r2SCAN meta-GGA predicts that Cu at the Σ9 (114)[1-10] symmetric tilt grain boundary in bcc Mo (one solute atom per 0.84 nm²) (remark: only its sign was checked against measurements) has a Rice-Wang change in the work of separation per solute atom (negative if embrittling) (solute at its most stable site on either fracture surface) of -0.59 eV and a change in the work of separation per area (solute at its most stable site on either fracture surface) of -0.11 J/m².

RPBE predicts that Cl_Ni at the (110) twin boundary of MnP-type NiSi (one solute atom per 0.68 nm²) (remark: not checked against measurements; the fracture surfaces are metastable) has a Rice-Wang change in the work of separation per solute atom (negative if embrittling) (solute left where the cleavage finds it) of -4.53 eV.

RPBE predicts that Ag-doped Σ9 (221)[1-10] symmetric tilt grain boundary of fcc Cu (one solute atom per 0.77 nm²) (remark: only its sign in r2SCAN was checked against measurements) has a Rice-Wang change in the work of separation per solute atom (negative if embrittling) (solute at its most stable site on either fracture surface) of -0.48 eV.

RPBE predicts that fcc Ir Σ3(112)[1-10] symmetrical tilt grain boundary with Al solute (one solute atom per 0.72 nm²) (remark: only its sign in r2SCAN was checked against measurements) has a Rice-Wang change in the work of separation per solute atom (negative if embrittling) (solute at its most stable site on either fracture surface) of -0.40 eV.

DFT (PBEsol) predicts that interstitial N at the coincidence interface of B20 CoSi(001) with Ru(0001) (one solute atom per 0.96 nm², matched at 5:15 surface cells, rotated by 11.6°, Ru strained by 2.5% and -1.4%) (remark: the same calculation in r2SCAN missed its lab check; an idealized interface, with no sites tried inside the Ru; the interface was relaxed in a higher electronic state; the conductor would break within itself first) has a Rice-Wang change in the work of separation per solute atom (negative if embrittling) (solute on the Ru fracture surface) of -1.88 eV.

r2SCAN meta-GGA gives substitutional Co on the Al site at the Σ3 (111)[1-10] symmetric tilt grain boundary of CsCl-type NiAl (one solute atom per 0.57 nm²) (remark: not checked against measurements) a Rice-Wang change in the work of separation per solute atom (negative if embrittling) (solute at its most stable site on either fracture surface) of -0.04 eV, a change in the work of separation per area (solute at its most stable site on either fracture surface) of -0.01 J/m² and a free-surface segregation energy from a substitutional site in bulk NiAl (negative if bound) (solute at its most stable site on either fracture surface) of -0.11 eV.

RPBE gives Si at the coincidence interface of Ru(0001) with Si-terminated 3C-SiC(111) (one solute atom per 0.76 nm², matched at 4:3 surface cells, rotated by 30°, SiC strained by 1.4% and 1.4%) (remark: the same calculation in r2SCAN missed its lab check; an idealized interface, with no sites tried inside the SiC) a Rice-Wang change in the work of separation per solute atom (negative if embrittling) (solute on the Ru fracture surface) of -0.54 eV.

r2SCAN meta-GGA predicts that tin at the coincidence-lattice interface of copper (111) with the oxygen-terminated (0001) face of α-phase Al2O3 (one solute atom per 0.72 nm², matched at 13:4 surface cells, rotated by 13.9°, Al2O3 strained by -4.2% and -4.2%) (remark: this method missed its lab check; an idealized interface, with no sites tried inside the Al2O3; the host has moments that may be an artifact; a lower, rearranged form isn't counted; the conductor would break within itself first; the fracture surfaces are metastable; the bare oxygen-rich face may have a lower form) has a Rice-Wang change in the work of separation per solute atom (negative if embrittling) (solute on the Cu fracture surface) of -0.25 eV and a change in the work of separation per area (solute on the Cu fracture surface) of -0.06 J/m².

RPBE predicts that S substituting for Si at the coincidence interface of C54 TiSi2(001) with Ti-terminated TiN(111) (one solute atom per 1.38 nm², matched at 7:19 surface cells, rotated by 4.2°, TiN strained by -3.1% and -3.6%, with a the shortest axis and c the longest) (remark: the same calculation in r2SCAN missed its lab check; an idealized interface, with no sites tried inside the TiN; the host has moments that may be an artifact; the interface was relaxed in a higher electronic state; the conductor would break within itself first) has a Rice-Wang change in the work of separation per solute atom (negative if embrittling) (solute on the TiN fracture surface) of -1.66 eV.

DFT (PBEsol) gives Si substituting for Al at the coincidence interface of Al3Sc(111) with N-terminated WC-type TaN(0001) (one solute atom per 0.87 nm², matched at 1:4 surface cells, rotated by 0°, TaN strained by -1.6% and -1.6%) (remark: the same calculation in r2SCAN missed its lab check; an idealized interface, with no sites tried inside the TaN; the conductor would break within itself first; the fracture surfaces are metastable) a Rice-Wang change in the work of separation per solute atom (negative if embrittling) (solute on the Al3Sc fracture surface) of -0.39 eV.

DFT (PBEsol) gives Cl on a Ni site at the Σ5 (210)[001] symmetric tilt grain boundary of CaF2-type NiSi2 (one solute atom per 1.30 nm²) (remark: not checked against measurements; a lower, rearranged form isn't counted; the cut leaves faces that lie above the crystal's plain ones) a Rice-Wang change in the work of separation per solute atom (negative if embrittling) (solute at its most stable site on either fracture surface) of -2.88 eV.

DFT (PBEsol) gives the hcp Ru Σ13 (31-40)[0001] symmetric tilt grain boundary containing Ta (one solute atom per 0.83 nm²) (remark: only its sign in r2SCAN was checked against measurements) a Rice-Wang change in the work of separation per solute atom (negative if embrittling) (solute at its most stable site on either fracture surface) of 0.46 eV.

r2SCAN meta-GGA predicts that H at the coincidence interface of Cu(111) with Ta-terminated trigonal Ta2N(0001) (one solute atom per 0.72 nm², matched at 13:9 surface cells, rotated by 13.9°, Ta2N strained by -1.2% and -1.2%) (remark: this method missed its lab check; an idealized interface, with no sites tried inside the Ta2N; the conductor would break within itself first) has a Rice-Wang change in the work of separation per solute atom (negative if embrittling) (solute on the Ta2N fracture surface) of -1.13 eV and a change in the work of separation per area (solute on the Ta2N fracture surface) of -0.25 J/m².

RPBE gives Cu at the Σ3 (111)[1-10] symmetric tilt grain boundary in fcc Rh (one solute atom per 0.75 nm²) (remark: only its sign in r2SCAN was checked against measurements) a Rice-Wang change in the work of separation per solute atom (negative if embrittling) (solute at its most stable site on either fracture surface) of -0.27 eV.

RPBE gives interstitial C at the Si-terminated CoSi2(111) ∥ Ta-terminated WC-prototype TaN(0001) coincidence interface (one solute atom per 0.86 nm², matched at 7:12 surface cells, rotated by 10.9°, TaN strained by -2.2% and -2.2%) (remark: the same calculation in r2SCAN missed its lab check; an idealized interface, with no sites tried inside the TaN; the conductor would break within itself first) a Rice-Wang change in the work of separation per solute atom (negative if embrittling) (solute on the TaN fracture surface) of -0.87 eV.

RPBE predicts that P substituting for Al at the coincidence interface of NiAl(110) with Ta-terminated WC-type TaN(0001) (one solute atom per 1.51 nm², matched at 13:20 surface cells, rotated by 16.1°, TaN strained by 1.5% and -0.6%) (remark: the same calculation in r2SCAN missed its lab check; an idealized interface, with no sites tried inside the TaN; the conductor would break within itself first) has a Rice-Wang change in the work of separation per solute atom (negative if embrittling) (solute on the NiAl fracture surface) of 0.46 eV.

r2SCAN meta-GGA gives Bi at the coincidence interface of Cu(111) with bcc Ta(110) (one solute atom per 0.78 nm², matched at 14:10 surface cells, rotated by 10.2°, Ta strained by 3.1% and -2.7%) (remark: this method missed its lab check; an idealized interface, with no sites tried inside the Ta; the conductor would break within itself first) a Rice-Wang change in the work of separation per solute atom (negative if embrittling) (solute on the Ta fracture surface) of -2.88 eV and a change in the work of separation per area (solute on the Ta fracture surface) of -0.60 J/m².

DFT (PBEsol) gives interstitial B at the Σ5 (310)[001] symmetric tilt grain boundary in L12 Al3Sc (one solute atom per 1.06 nm²) (remark: not checked against measurements) a Rice-Wang change in the work of separation per solute atom (negative if embrittling) (solute at its most stable site on either fracture surface) of 0.03 eV.

DFT (PBEsol) predicts that Mn substituting for Si at the coincidence interface of Si-terminated CoSi2(111) with β-Si3N4(0001) (one solute atom per 0.49 nm², matched at 4:1 surface cells, rotated by 0°, Si3N4 strained by -1.2% and -1.2%) (remark: the same calculation in r2SCAN missed its lab check; an idealized interface, with no sites tried inside the Si3N4; the fracture surfaces are metastable) has a Rice-Wang change in the work of separation per solute atom (negative if embrittling) (solute on the CoSi2 fracture surface) of -0.46 eV.

r2SCAN meta-GGA predicts that Sn at the coincidence interface of Cu(111) with Ta-terminated rock-salt TaN(111) (one solute atom per 0.72 nm², matched at 13:9 surface cells, rotated by 13.9°, TaN strained by -2.3% and -2.3%) (remark: this method missed its lab check; an idealized interface, with no sites tried inside the TaN; the partner has distorted; the conductor would break within itself first) has a Rice-Wang change in the work of separation per solute atom (negative if embrittling) (solute on the TaN fracture surface) of -1.46 eV and a change in the work of separation per area (solute on the TaN fracture surface) of -0.33 J/m².

RPBE gives interfacial H in the Ru(0001)/N-TiN(111) coincidence interface (N-terminated TiN) (one solute atom per 1.01 nm², matched at 16:13 surface cells, rotated by 13.9°, TiN strained by 0.3% and 0.3%) (remark: the same calculation in r2SCAN missed its lab check; an idealized interface, with no sites tried inside the TiN) a Rice-Wang change in the work of separation per solute atom (negative if embrittling) (solute on the TiN fracture surface) of -1.56 eV.

RPBE predicts that substitutional Cu on the Al site at the Σ3 (112)[1-10] symmetric tilt grain boundary of CsCl-type RhAl (one solute atom per 0.87 nm²) (remark: not checked against measurements) has a Rice-Wang change in the work of separation per solute atom (negative if embrittling) (solute at its most stable site on either fracture surface) of 0.32 eV.

RPBE predicts that substitutional Cl on Al sites at the Al3Sc(111)/TiN(111) interface (N-terminated TiN) (one solute atom per 0.87 nm², matched at 1:4 surface cells, rotated by 0°, TiN strained by -3.4% and -3.4%) (remark: the same calculation in r2SCAN missed its lab check; an idealized interface, with no sites tried inside the TiN; the fracture surfaces are metastable; the conductor would break within itself first) has a Rice-Wang change in the work of separation per solute atom (negative if embrittling) (solute on the Al3Sc fracture surface) of -2.37 eV.

RPBE gives interstitial F at the Σ11 (113)[1-10] symmetric tilt grain boundary in fluorite CoSi2 (one solute atom per 0.94 nm²) (remark: not checked against measurements; the fracture surfaces are metastable) a Rice-Wang change in the work of separation per solute atom (negative if embrittling) (solute at its most stable site on either fracture surface) of -2.07 eV.